Simulation summary

| Formula | Symmetry | System | Theory | Remark | Computed VBM–CBM gap [eV] |
|---|---|---|---|---|---|
| Co6BGa2 | P-62m, no. 189 | spin-paired calculation | AM05 | - | 0.0 |
| AuIrZr2 | Pmc21, no. 26 | - | GGA-PBEsol | - | 0.0 |
| ZnPt6Nb | P4/mmm, no. 123 | - | PBEsol+DMFT | - | 0.0 |
| MgCd5S2Te4 | P3m1 | - | LDA | doubtful: the gap is so narrow that the bands may be crossed or inverted | 0.1 |
| Ti4Ta4TeSe3 | I4mm | - | r2SCAN+D3(BJ) | - | 0.0 |
| RuScSr2O6 | P4/mmm, no. 123 | - | optB86b-vdW+SOC | - | 0.0 |
| Ru5Ir | Cmmm, no. 65 | external pressure of 9 GPa | r²SCAN | - | 0.0 |
| CoAgCs2Cl6 | P-3m1, no. 164 | lattice parameters set to Rb2AgCoCl6 values | r²SCAN | - | 1.1 |
| AgV7 | I4/mmm, no. 139 | - | HSE | - | 0.0 |
| CdLi2SiTe4 | I-42m, no. 121 | -0.75% [001] uniaxial strain | PBEsol+D3 | - | 1.3 |
| In5Ga3P4As4 | Cm | - | HSE | - | 1.1 |
| Sn2Pt5Ag5 | Pmmm, no. 47 | - | LDA | - | 0.0 |